First-principles data

Crystal	Space group	System	Theory	Remark	Result
CaNi₂Cu₄ (101) surface	I4/mmm, No. 139	t_film = 3.8 Å	r2SCAN+rVV10	doubtful	near-Fermi-level density of states (DOS, window half-width ≈ 0.2 eV) 0.644 states/eV per atom
Sc₃Pt₂Al	Immm, No. 71	-	r2SCAN+SOC	-	near-Fermi-level density of states (DOS, window half-width ≈ 0.2 eV) 0.561 states/eV per atom
Y₂IrIn	P4/mmm, No. 123	-	DFT-PBEsol	doubtful	near-Fermi-level density of states (DOS, window half-width ≈ 0.2 eV) 0.488 states/eV per atom
Mg₂PdAl	P6₃/mmc, No. 194	-	r2SCAN+D3(BJ)-ATM	-	near-Fermi-level density of states (DOS, window half-width ≈ 0.2 eV) 0.302 states/eV per atom
CoNi4	I4/m	-	BLYP	-	near-Fermi-level density of states (DOS, window half-width ≈ 0.2 eV) 1.329 states/eV per atom; spin polarisation near the Fermi level -75.49 %; largest on-site spin moment 1.676 μB
Ti₆Bi₂P	-	(101̄0)-oriented film, slab thickness of about 12 Å, indexed in the ordered cell, Ti atoms nearest the surface replaced with Ta	DFT (r2SCAN)	-	near-Fermi-level density of states (DOS, window half-width ≈ 0.2 eV) 0.720 states/eV per atom
Ta₂W₃Mo₄	P3̄m1, No. 164	-	DFT (r2SCAN)	doubtful	near-Fermi-level density of states (DOS, window half-width ≈ 0.2 eV) 0.344 states/eV per atom
TaWMo2	-	(010) film, about 9 Å thick (on the ordered crystal's own axes)	rMS-RPBEl	-	near-Fermi-level density of states (DOS, window half-width ≈ 0.2 eV) 0.695 states/eV per atom
Mg2AuSn	P4/mmm	(110) surface, 13.8 Å film	DFT-PBEsol	-	near-Fermi-level density of states (DOS, window half-width ≈ 0.2 eV) 0.354 states/eV per atom
Heusler Ni₂MnSn (110) surface	Fm3̄m, No. 225	t_film = 8.4 Å	DFT (r2SCAN)	-	near-Fermi-level density of states (DOS, window half-width ≈ 0.2 eV) 0.590 states/eV per atom; spin polarisation near the Fermi level -23.33 %; largest on-site spin moment 4.061 μB
La₂NiGa₆ (111) surface	Fm3̄m, No. 225	t_film = 15.3 Å	DFT-PBEsol	-	near-Fermi-level density of states (DOS, window half-width ≈ 0.2 eV) 0.426 states/eV per atom
ScZrSi (100) surface	P4/nmm, No. 129	t_film = 12.0 Å	r2SCAN+rVV10	-	near-Fermi-level density of states (DOS, window half-width ≈ 0.2 eV) 0.873 states/eV per atom
HfZrAg2	-	(110) film, about 7 Å thick	HISS	-	near-Fermi-level density of states (DOS, window half-width ≈ 0.2 eV) 0.633 states/eV per atom
BaZn₂InSn (100) surface	P4/nmm, No. 129	t_film = 4.6 Å	DFT (r2SCAN)	-	near-Fermi-level density of states (DOS, window half-width ≈ 0.2 eV) 0.553 states/eV per atom
IrAl₃	Cmcm, No. 63	-	DFT (r2SCAN)	-	near-Fermi-level density of states (DOS, window half-width ≈ 0.2 eV) 0.202 states/eV per atom
MgYNi₂Si₂	P3̄m1, No. 164	-	SCAN+rVV10	-	near-Fermi-level density of states (DOS, window half-width ≈ 0.2 eV) 0.472 states/eV per atom
Co₃Cu	-	(112̄0)-oriented film, film thickness ~7 Å, {110}-oriented with respect to the parent cubic axes, Pt in place of the outermost Cu	hybrid DFT (HSE06)	-	near-Fermi-level density of states (DOS, window half-width ≈ 0.2 eV) 0.244 states/eV per atom; spin polarisation near the Fermi level 5.36 %; largest on-site spin moment 2.206 μB
Pt₃Ga	-	(101)-oriented film, ~9 Å thick, outermost Pt replaced by Pd	DFT-PBEsol	-	near-Fermi-level density of states (DOS, window half-width ≈ 0.2 eV) 0.708 states/eV per atom
TiVMo₂N₄	P6̄m2, No. 187	-	DFT (r2SCAN)	-	near-Fermi-level density of states (DOS, window half-width ≈ 0.2 eV) 0.402 states/eV per atom
GeSeTe	Pmm2, No. 25	isolated sheet, 5-layer slab	r2SCAN+D3(BJ)	-	near-Fermi-level density of states (DOS, window half-width ≈ 0.2 eV) 0.270 states/eV per atom
Ba₂IrNiZn₆ (101̄0) surface	R3̄m, No. 166	t_film = 7.6 Å	r2SCAN+rVV10	-	near-Fermi-level density of states (DOS, window half-width ≈ 0.2 eV) 0.435 states/eV per atom
In₂GaTe₃ (100) surface	I4/mmm, No. 139	t_film = 6.4 Å	DFT-PBEsol	-	near-Fermi-level density of states (DOS, window half-width ≈ 0.2 eV) 0.364 states/eV per atom
Sc₄ZnC₂Bi (112̄0) surface	P6̄m2, No. 187	t_film = 5.0 Å	DFT-PBEsol	-	near-Fermi-level density of states (DOS, window half-width ≈ 0.2 eV) 0.737 states/eV per atom
Pt2AuSn4	-	(0001) film, about 9 Å thick (on the ordered crystal's own axes), with Al for the outermost Sn	MVS	doubtful	near-Fermi-level density of states (DOS, window half-width ≈ 0.2 eV) 0.481 states/eV per atom
Ti2NbSi6	C222	(001) surface, 6.6 Å film	r2SCAN+D3(BJ)	-	near-Fermi-level density of states (DOS, window half-width ≈ 0.2 eV) 0.871 states/eV per atom
Ru₂Ni₃Al₅ (100) surface	Cmmm, No. 65	t_film = 6.1 Å	DFT-PBEsol	-	near-Fermi-level density of states (DOS, window half-width ≈ 0.2 eV) 0.706 states/eV per atom
HfTiN (001) surface	C2/m, No. 12	t_film = 14.5 Å	hybrid DFT (HSE06)	-	near-Fermi-level density of states (DOS, window half-width ≈ 0.2 eV) 0.543 states/eV per atom
FeRh₃Al₂ (101) surface	P4/mmm, No. 123	t_film = 5.6 Å	hybrid DFT (HSE06)	-	near-Fermi-level density of states (DOS, window half-width ≈ 0.2 eV) 0.254 states/eV per atom; spin polarisation near the Fermi level -14.85 %; largest on-site spin moment 3.683 μB
BaGa4	I4/mmm	(100) surface, 13.6 Å film	HSEsol	doubtful	near-Fermi-level density of states (DOS, window half-width ≈ 0.2 eV) 0.371 states/eV per atom
Pt₅Ag₄	I4/mmm, No. 139	-	hybrid DFT (HSE06)	-	near-Fermi-level density of states (DOS, window half-width ≈ 0.2 eV) 0.344 states/eV per atom
ScAgSn (101̄0) surface	P6₃mc, No. 186	t_film = 11.8 Å	DFT-PBEsol	-	near-Fermi-level density of states (DOS, window half-width ≈ 0.2 eV) 0.625 states/eV per atom
CaNiGa₂ (110) surface	Cmcm, No. 63	t_film = 3.7 Å	hybrid DFT (HSE06)	doubtful	near-Fermi-level density of states (DOS, window half-width ≈ 0.2 eV) 0.451 states/eV per atom